Simulation summary

zinc-blende ZnS (F-43m), interstitial Ti
functional: DD-RSH-CAM
remark: a lower state may be missing; less sure for a partly filled d or f shell; a charge may not be stable; this method missed its lab check
(3+/4+) level relative to the valence band maximum: 0.13 eV
(3+/4+) level's depth below the conduction band minimum: 3.97 eV

TiN(100) partially O-substituted on the N sublattice at 1.4 per nm², initially bare, recoil ejection of O from the surface, O recoil perpendicular to and away from the surface, site 0.14 Å below the outermost atom, 5 O–Ti surface bonds, cell area 0.71 nm², 0 K
functional: r2SCAN
mean O–Ti anchoring bond length, pre-kick: 2.21 Å
Bader effective charge of the struck oxygen atom before momentum transfer: -1.42 e
mean partial charge from Bader analysis on the titanium attached to it before momentum transfer: 1.76 e